{"compound": "vacant O site near the boundary between non-crystalline SiO2 and non-crystalline InGaZnO4 (model 2)", "system": "2.3 Å into the amorphous InGaZnO4 from interface 1, total charge 0, reaction: the O vacancy + H2 → 2 H on its cations", "method": "r²SCAN", "remark": "one path at one site in one model; not checked against measurements", "energy of the reaction-path starting point relative to the neutral site and H2 at infinite separation [eV]": 0.34, "transition-state energy relative to the isolated neutral site and gas-phase H2 [eV]": 1.20, "ΔEFS vs. neutral site + H2(g) [eV]": -0.43}